Computed values

- CH3N(CH3)CH2C(CH3)O adsorbed on the Al-terminated NiAl(100) surface: RPBE//rev-vdW-DF2 (remark: the same calculation in rev-vdW-DF2 missed its lab check on binding energies) harmonic free energy of adsorption at 10 Pa (200 °C) -0.20 eV, harmonic free energy of adsorption at 10 Pa (300 °C) 0.13 eV, harmonic free energy of adsorption at 10 Pa (400 °C) 0.46 eV
- Al(MeCp)Cl2 adsorbed on Al-terminated D023-ZrAl3(110): optB88-vdW//rev-vdW-DF2 (remark: the same calculation in rev-vdW-DF2 missed its lab check on binding energies) harmonic free energy of adsorption at 10 Pa (200 °C) -1.02 eV, harmonic free energy of adsorption at 10 Pa (300 °C) -0.74 eV, harmonic free energy of adsorption at 10 Pa (400 °C) -0.47 eV
- Al(N(CH3)2)F2 adsorbed on Al-terminated Ni2Al3(10-11): RPBE//rev-vdW-DF2 (remark: the same calculation in rev-vdW-DF2 missed its lab check on binding energies) harmonic free energy of adsorption at 10 Pa (200 °C) -0.51 eV, harmonic free energy of adsorption at 10 Pa (300 °C) -0.23 eV, harmonic free energy of adsorption at 10 Pa (400 °C) 0.06 eV
- Rh(C2H4)2(acac) on Rh(100), acac: acetylacetonate: optB88-vdW//rev-vdW-DF2 (remark: the same calculation in rev-vdW-DF2 missed its lab check on binding energies) harmonic free energy of adsorption at 10 Pa (200 °C) -1.48 eV, harmonic free energy of adsorption at 10 Pa (300 °C) -1.16 eV, harmonic free energy of adsorption at 10 Pa (400 °C) -0.83 eV
- H2O adsorbed on Al/Cu-terminated θ-CuAl2(101): optB88-vdW//rev-vdW-DF2 (remark: the same calculation in rev-vdW-DF2 missed its lab check on binding energies) harmonic free energy of adsorption at 10 Pa (200 °C) 0.56 eV, harmonic free energy of adsorption at 10 Pa (300 °C) 0.78 eV, harmonic free energy of adsorption at 10 Pa (400 °C) 1.00 eV
- Al(CH3CH(CH2)CH3)3 adsorbed on Al/Cu-terminated η2-CuAl(001) (axes b < c < a): r2SCAN+rVV10//rev-vdW-DF2 (remark: the same calculation in rev-vdW-DF2 missed its lab check on binding energies; a pose with a barely broken bond is lower; some starts fell apart, so it may be short-lived) harmonic free energy of adsorption at 10 Pa (200 °C) -0.23 eV, harmonic free energy of adsorption at 10 Pa (300 °C) 0.07 eV, harmonic free energy of adsorption at 10 Pa (400 °C) 0.37 eV
- c-CH2CH2CH2CH2CH2 on CoSi2(110) with mixed Co/Si termination: rev-vdW-DF2 (remark: this method missed its lab check on binding energies) harmonic free energy of adsorption at 10 Pa (200 °C) 0.63 eV, harmonic free energy of adsorption at 10 Pa (300 °C) 0.86 eV, harmonic free energy of adsorption at 10 Pa (400 °C) 1.09 eV
- Ir(CH2CHCH2)3_ads on iridium (100): optB88-vdW//rev-vdW-DF2 (remark: the same calculation in rev-vdW-DF2 missed its lab check on binding energies) harmonic free energy of adsorption at 10 Pa (200 °C) -0.44 eV, harmonic free energy of adsorption at 10 Pa (300 °C) -0.16 eV, harmonic free energy of adsorption at 10 Pa (400 °C) 0.13 eV